Calculated properties

formula  system  functional  remark  result
gaseous N2O  name: nitrous oxide  binary-encounter-Bethe (BEB) theory on Hartree-Fock orbitals with an ωB97M-V threshold  -  peak total electron-impact ionization cross section 3.96 Å²
the gas-phase reaction Ga(NMe2) → GaH + MeN=CH2  -  ωB97M-V//PBE0-D3(BJ)  not checked against measurements; the saddle lies below the separated products  activation enthalpy at 298 K (one step) 150.2 kJ/mol; Gibbs energy of activation at 298 K and 1 bar (one step) 146 kJ/mol; Gibbs energy of activation at 500 K and 1 bar (one step) 144 kJ/mol; Gibbs energy of activation at 700 K and 1 bar (one step) 142 kJ/mol
gaseous BMe3(AsH3)  name: (arsine)trimethylboron  ωB97M-V//ωB97X-D3(BJ)  -  As 4p share of the orbital emptied by vertical ionization 58 %; As 4s share of the orbital emptied by vertical ionization 13 %; H 1s share of the orbital emptied by vertical ionization 13 %; C 2p share of the orbital emptied by vertical ionization 10 %; root-mean-square radius of the orbital emptied by vertical ionization 2.0 Å
3C-SiC  Na on the C site (NaC), 1E20 defects/cm3 of charge +3, Na relaxes away from the ideal site, phonon scattering by carriers not included  r2SCAN + T-matrix and Boltzmann transport  this method missed its lab check on dopants that give free carriers; the defect's scattering is probably a little low; rough, as an atom is too loosely held to be harmonic  lattice thermal conductivity at 300 K (with only the defect's force-constant change) 139 W/(m K)